Al2As2InSb (I-4m2, tetragonal), (100) facet, film thickness 8.5 Å / HSE03 / valence band maximum below the vacuum level 5.23 eV
Ca3N2 (P-3m1, trigonal), (10-11) facet, film thickness 8.9 Å / LDA / valence band maximum below the vacuum level 2.74 eV
MgSe2TeZn2 (Imm2, orthorhombic), (100) facet, film thickness 8.3 Å / HISS / valence band maximum below the vacuum level 6.63 eV
NiO3Se (Pnma, orthorhombic), (100) facet, film thickness 8.8 Å / PBEsol (remark: not the ground state) / valence band maximum below the vacuum level 6.23 eV
ClI2Sc (C2/m, monoclinic), atomically thin sheet, 1-layer / rVV10 / valence band maximum below the vacuum level 6.48 eV
Mg2O3Sr (Immm, orthorhombic), (100) facet, film thickness 10.0 Å / HSE06 / valence band maximum below the vacuum level 5.37 eV
CsScS2 (R3m), (11-20) surface, 13.4 Å film / HISS / valence band maximum below the vacuum level 4.59 eV
Pb3S2Te (C2/c, monoclinic), (010) facet, film thickness 19.5 Å / LAK / valence band maximum below the vacuum level 4.74 eV
AsBiSe (Pnma, orthorhombic), (110) facet, film thickness 5.2 Å / HSE06 / valence band maximum below the vacuum level 4.60 eV
ordered Ga0.8Al0.2P0.6Sb0.4 (Cm, monoclinic), (010) facet, film thickness 6.1 Å / LDA / valence band maximum below the vacuum level 5.26 eV
Cs4O4Rh (I4/m, tetragonal), (100) facet, film thickness 4.3 Å / WC (remark: not the ground state) / valence band maximum below the vacuum level 1.07 eV
Ba3O6Y2 (I4/mmm, tetragonal), (101) facet, film thickness 12.8 Å / vdW-DF3-opt1 / valence band maximum below the vacuum level 4.28 eV
Sb2SeTe2 (C2/m, monoclinic), atomically thin sheet, 1-layer / r²SCAN+D3(BJ) / valence band maximum below the vacuum level 5.20 eV
ordered Hg0.2Zn0.8S0.2Te0.8 (R3m, rhombohedral), (11-20) facet, film thickness 6.4 Å / r2SCAN / valence band maximum below the vacuum level 5.53 eV
Ba2BrInO3 (P4/nmm, tetragonal), (100) facet, film thickness 10.6 Å / PBEsol / valence band maximum below the vacuum level 4.71 eV
LaS3Y (P21/m, monoclinic), (010) facet, film thickness 11.9 Å / HSE06 / valence band maximum below the vacuum level 5.85 eV
Sn2Mo2S5Se3 (Cm), sheet, 1 layer / TM (remark: doubtful) / valence band maximum below the vacuum level 5.48 eV
Cl6KLiPd (P312, trigonal), (11-20) facet, film thickness 6.3 Å / HISS / valence band maximum below the vacuum level 8.56 eV
CsRhSe2 (R3m), (11-20) surface, 5.8 Å film / PBEsol / valence band maximum below the vacuum level 3.16 eV
AgC2Rb (P4/mmm, tetragonal), (110) facet, film thickness 15.8 Å / r2SCAN / valence band maximum below the vacuum level 5.08 eV
As2SrZn2, slab cut parallel to the (100) plane, ≈8-Å-thick layer with the outermost As substituted by P, indices in the ordered crystal's lattice basis / SG4 / valence band maximum below the vacuum level 3.46 eV
WSSe (Pm), sheet, 4 layers / r²SCAN+D3(BJ) (remark: doubtful) / valence band maximum below the vacuum level 5.19 eV
Th2S2SeH2 (R-3m), sheet, 3 layers / optB86b-vdW / valence band maximum below the vacuum level 7.23 eV
KNa2Se4V, slab cut parallel to the (100) plane, ~11 Å thick, indexed on the ordered crystal's axes / PBEsol / valence band maximum below the vacuum level 5.56 eV